[PET-MAD-S 1.6 (machine-learned potential)] SrW2O6 in C2/m, no. 12: frequency of the lowest Γ-point optical mode (negative values denote imaginary frequencies) = 83.74 1/cm
[rSCAN] Ba2OTe in P4/nmm, no. 129, biaxial ε∥ = -1%, (001) plane: onset of the high-absorption region (α ≥ 10/μm) = 3.216 eV, 589 nm reflectivity = 18.07 %, optical constant n at 589 nm = 2.479, optical constant k at λ = 589 nm = 0.002, optical constant n at 193 nm = 1.957, optical constant k at λ = 193 nm = 1.613
[AM05] TlLiZnS2 in I-4m2, no. 119: elastic-constant Debye temperature TD = 220.4 K
[r²SCAN] Mn4GeTe5 in R-3m, no. 166 (remark: not the ground state): formation energy = -0.4 eV per atom